DFT results

r2SCAN+rVV10 gives Cmc21 Si2N2O(010) on Pnma ScAlO3(110) a work per unit area to separate the interface into two free surfaces of 2.80 J/m², a d_min (film–substrate) of 1.60 Å and a potential step due to the interface dipole of 1.03 eV.

r2SCAN+rVV10 with HSE06 band edges predicts that the DyCl3 (001) (Cmcm)/ZnGa2O4 (100) (Fd-3m) heterointerface (remark: 4f levels left out) has a hole barrier from DyCl3 into ZnGa2O4 of 0.613 eV and an electron barrier from ZnGa2O4 into DyCl3 of 0.978 eV.

r2SCAN+rVV10 with HSE06 band edges gives a Rh (111) contact to 1L-MoSSe (S side down) (remark: this method failed a lab check: a barrier's change between two contacts, against spectra) an E_c − E_F at the interface of 0.740 eV and an E_F − E_v at the interface of 1.21 eV.

DFT-r2SCAN predicts that the MoSi2/Ga2AsSb (001) interface has an interfacial energy per unit area (γ_int) of 1.79 J/m².

HSE06 with spin–orbit coupling predicts that GaAs/In0.25Al0.0625Ga0.6875As0.6875P0.3125 on GaAs(001) has an electron barrier from GaAs into In0.25Al0.0625Ga0.6875As0.6875P0.3125 of 0.00569 eV, a hole barrier from GaAs into In0.25Al0.0625Ga0.6875As0.6875P0.3125 of 0.0960 eV, a calculated E_g(GaAs) of 1.30 eV and a calculated E_g(In0.25Al0.0625Ga0.6875As0.6875P0.3125) of 1.41 eV.

DFT-HSE06 predicts that GaGeO3 (P-31m) has a HSE06 Fermi surface complexity factor for electrons of 1, a m_e* (HSE06, lightest direction) of 0.25 m_0, a m_e* (HSE06, heaviest direction) of 0.34 m_0, an assured N_v*K* for electrons (HSE06) of 1, an assured electron density-of-states effective mass (HSE06) of 0.30 m_0 and a HSE06 minimum same-k energy spacing from the lowest conduction band to the next near the conduction band minimum (up to 5 eV) of 3.16 eV.

r2SCAN+rVV10 with HSE06 band edges predicts that the HgCdTe2 (112) (P-4m2) [zincblende (110)]/HfS2 (0001) (P-3m1) heterointerface has a hole barrier from HgCdTe2 into HfS2 of 1.52 eV and an electron barrier from HfS2 into HgCdTe2 of 0.105 eV.

r2SCAN+rVV10 gives CuGaS2 (110) (I-42d) covered by Si3Ge (112) (P-4m2) [diamond structure (110)] a work per unit area to separate the interface into two free surfaces of 2.02 J/m², a d_min (film–substrate) of 2.22 Å and a potential step due to the interface dipole of 0.381 eV.

r2SCAN+rVV10 gives TiO2 (100) (P42/mnm) covered by ZrN (100) (Fm-3m) a d_min (film–substrate) of 2.10 Å and a potential step due to the interface dipole of -3.41 eV.

r2SCAN+rVV10 predicts that Ga2O3 (100) (C2/m) covered by NaI (110) (Fm-3m) has a work per unit area to separate the interface into two free surfaces of 0.294 J/m², a d_min (film–substrate) of 2.62 Å and a potential step due to the interface dipole of 0.0724 eV.

r2SCAN+rVV10 with HSE06 band edges gives an Al (111) (Fm-3m) contact to Ga2O3 (0001) (R-3c) (remark: this method failed a lab check: a barrier's change between two metals on one substrate) an E_c − E_F at the interface of -0.0315 eV and an E_F − E_v at the interface of 4.67 eV.

r2SCAN+rVV10 with HSE06 band edges gives the KF (100) (Fm-3m)/RbSmSe2 (10-14) (R-3m) heterointerface (remark: 4f levels left out) a hole barrier from KF into RbSmSe2 of -4.76 eV and an electron barrier from RbSmSe2 into KF of 1.13 eV.